- amorphous SiO2 with 4.1 OH per nm², reaction O-H* + Ru(tmm)(CO)3 → O-Ru(CO)3(tmm·H)* (Ru(tmm)(CO)3 = tricarbonyl(trimethylenemethane)ruthenium) at a full inhibitor layer of benzotriazole (bound by benzotriazole + OH* → C6H4N3* + H2O; 2.1 per nm²), 1.45 nm² cell: r2SCAN+rVV10 (remark: one patch of a glass that a learned potential made; the slab has a lower form) d(H–C) of the reacting pair at the TS 1.25 Å, d(Ru–O) of the reacting pair at the TS 2.97 Å, d(O–H) of the reacting pair at the TS 1.52 Å, d(Ru–C) of the reacting pair at the TS 2.45 Å